{"formula": "As1 B5 P3 Sb1", "sg": "R3m, rhombohedral", "case": "+5.4% shear strain between [1-100] and [0001]", "xc": "r²SCAN", "energy relative to the unstrained cell [meV/atom]": 14.73, "shear stress [GPa]": 6.402}
{"formula": "anticotunnite Li2O", "case": "-2.4% biaxial strain in the (001) plane", "xc": "PET-OMAD-S (machine-learned potential)", "energy relative to the unstrained cell [meV/atom]": 4.936, "mean in-plane stress, positive in tension [GPa]": -4.594}
{"formula": "Ba1 O3 Sb1", "sg": "R-3, rhombohedral", "case": "-2.25% biaxial strain in the (11-20) plane", "xc": "SevenNet-0 (machine-learned potential)", "energy relative to the unstrained cell [meV/atom]": 9.512, "mean in-plane stress, positive in tension [GPa]": -4.410}
{"formula": "B2 N1 P1", "sg": "P-4m2, tetragonal", "case": "+2% biaxial strain in the (001) plane, other dimensions held", "xc": "WC", "energy relative to the unstrained cell [meV/atom]": 11.44, "mean in-plane stress, positive in tension [GPa]": 10.19}
{"formula": "CdAlGaSe3Te", "sg": "P1", "case": "+3% biaxial strain in the (100) plane", "xc": "SOGGA", "energy relative to the unstrained cell [meV/atom]": 9.138, "mean in-plane stress, positive in tension [GPa]": 1.847}
{"formula": "Al3 Co1 Ni1 Ru1", "sg": "P4mm, tetragonal", "case": "+2% biaxial strain in the (001) plane, other dimensions held", "xc": "r²SCAN", "energy relative to the unstrained cell [meV/atom]": 12.95, "mean in-plane stress, positive in tension [GPa]": 8.085}
{"formula": "Rb2VCl3F", "sg": "Immm", "case": "+1.6% uniaxial strain along [001]", "xc": "CHGNet 0.3.0 (machine-learned potential)", "remark": "not the ground state", "energy relative to the unstrained cell [meV/atom]": 0.419, "uniaxial stress, positive in tension [GPa]": 0.295}
{"formula": "perovskite Ti3AlC", "case": "+2.25% uniaxial strain along [110], other dimensions held", "xc": "SevenNet-l3i5 (machine-learned potential)", "energy relative to the unstrained cell [meV/atom]": 5.705, "uniaxial stress, positive in tension [GPa]": 5.404}